Task: estimate the r²SCAN+U result for Mg$_7$NiO$_{16}$Si$_4$ [P$\bar{1}$, triclinic].
Answer: shear modulus 82.8 GPa, Young's modulus 206 GPa, Poisson ratio 0.24, density 3.44 g/cm³, hydrostatic bulk modulus 132 GPa and universal anisotropy index 0.20

Task: estimate the r2SCAN result for ThPt2 [I4/mmm].
Answer: shear modulus 66.5 GPa, Young's modulus 175 GPa, Poisson ratio 0.32, density 16.4 g/cm³, hydrostatic bulk modulus 159 GPa and universal anisotropy index 0.03

Task: estimate the r2SCAN result for As$_2$NaNiRb [Cmcm, orthorhombic].
Answer: shear modulus 18.3 GPa, Young's modulus 45.2 GPa, Poisson ratio 0.24, density 4.36 g/cm³, hydrostatic bulk modulus 28.5 GPa and universal anisotropy index 0.40

Q: What does r2SCAN give for RhIr2Pd [R-3m]?
A: The shear modulus is 153 GPa, the Young's modulus is 392 GPa, the Poisson ratio is 0.28, the density is 17.3 g/cm³, the hydrostatic bulk modulus is 301 GPa and the universal anisotropy index is 0.34.

Q: What does r²SCAN+rVV10 give for GaH2(BH4) [C2/c]?
A: The shear modulus is 6.0 GPa, the Young's modulus is 15.0 GPa, the Poisson ratio is 0.25, the density is 1.84 g/cm³, the hydrostatic bulk modulus is 8.8 GPa and the universal anisotropy index is 0.89.

Q: What does r2SCAN give for Sc6GaS5 [C2/m]?
A: The shear modulus is 63.4 GPa, the Young's modulus is 156 GPa, the Poisson ratio is 0.23, the density is 3.78 g/cm³, the hydrostatic bulk modulus is 95.9 GPa and the universal anisotropy index is 0.55.

Task: estimate the r2SCAN result for BaGe$_3$Pd [I4mm, tetragonal].
Answer: shear modulus 37.7 GPa, Young's modulus 96.8 GPa, Poisson ratio 0.28, density 7.03 g/cm³, hydrostatic bulk modulus 74.6 GPa and universal anisotropy index 0.08

Q: What does r2SCAN give for Ba2RuPdGa6 [R-3m]?
A: The shear modulus is 36.7 GPa, the Young's modulus is 94.6 GPa, the Poisson ratio is 0.29, the density is 6.70 g/cm³, the hydrostatic bulk modulus is 74.6 GPa and the universal anisotropy index is 1.1.